Simulation summary

Calculations on Ga2TlNaTe4 in P4/mcc, No. 124 with r²SCAN yield a modulus of rigidity of 13 GPa and a Young's modulus E of 34 GPa.